Formula  Symmetry  Case  Method  Remark  Result
Ta4WMo  -  (110) film, about 9 Å thick, with Cr for the outermost W  HSE06  -  magnetic moment per atom 0.10 μ_B/atom
YSc2In3N6  Pmm2  Ge substituting for In (site 1 of 3), 1 in 6  PBEsol  -  ΔE_sub 0.93 eV
rhombohedral KGdS2  R-3m  (11-20) surface plane, 8.1 Å film  HSE06  -  electron affinity χ 1.91 eV
tetragonal Al2GeS  I-42d  (110) surface plane, 7.9 Å film  r2SCAN  -  calculated energy gap 0.97 eV
monoclinic Ru4Co5Ir3  C2  -  TM  doubtful: it includes the strain energy of another functional's geometry  mixing energy relative to RuCo2 and RuIr2 in the Immm structure -6.224 meV atom⁻¹
C40 tantalum digermanide  -  -  PBEsol  -  mean density of states in a window of roughly ±0.4 eV centred on E_F 0.321 states/eV per atom; isotropic shear modulus μ (Hill approximation) 117.0 GPa; VRH Young's modulus 284.2 GPa; stiffness matrix element C11 303.8 GPa; stiffness matrix element C12 82.17 GPa; stiffness matrix element C13 78.38 GPa
Pd7Ag2  P-31m  (11-20) surface, 9.6 Å film  EAM (force field)  -  surface energy σ 1.57 J/m^2
Ta2AlC  Cmcm  -  HSE06  -  mean density of states in a window of roughly ±0.4 eV centred on E_F 0.282 states/eV per atom